We ran r2SCAN meta-GGA on Ge1 S4 Zn2 in I4̄2m, No. 121 and found that its mean atomic volume is 21.2 Å³/atom.